1. Ba7ScW8O32 (P1): B3LYP (remark: the magnetic order is undecided) magnetic moment 0.0 μ_B/atom
2. Bi2AlS4Br (C2/m): r2SCAN+D4 magnetic moment 0.0 μ_B/atom
3. Pd3Te4 (R-3m): vdW-DF-cx magnetic moment 0.0 μ_B/atom
4. zincite (zinc oxide): r2SCANh magnetic moment 0.0 μ_B/atom [observed: ZnO (P63mc): saturation moment per atom = 0.0045 μB (298 K, defect-induced magnetism, 480 nm thick film, maximum versus thickness; bulk is diamagnetic, SQUID magnetometry)]
5. Be15Ge16BiP32 (P-4): HSE magnetic moment 0.0 μ_B/atom
6. Ba15PbCu32O32 (I-4m2): HSE magnetic moment 0.0 μ_B/atom
7. CsGaO2 (Fd-3m): r²SCAN magnetic moment 0.0 μ_B/atom
8. LaMn3Ga4O12 (Im-3): r2SCAN+U magnetic moment 0.0 μ_B/atom
9. Zr10AlSb6O (P-31m): r²SCAN magnetic moment 0.0 μ_B/atom
10. Bi6MoO12 (P1): HSE magnetic moment 0.0 μ_B/atom
11. K2MgWO2(PO4)2 (P1): r²SCAN magnetic moment 0.0 μ_B/atom
12. MoAl2 (P6222): r²SCAN magnetic moment 0.0 μ_B/atom
13. Co2Nb4Se13 (C2/m): r2SCAN+rVV10 magnetic moment 0.0 μ_B/atom
14. Ca7ZnGe16O40 (Cm): r2SCANh magnetic moment 0.0 μ_B/atom
15. TaCo2B3 (Pnma): r²SCAN magnetic moment 0.3 μ_B/atom
16. Ca2Bi2Te5 (P-3m1): r2SCAN+rVV10 magnetic moment 0.0 μ_B/atom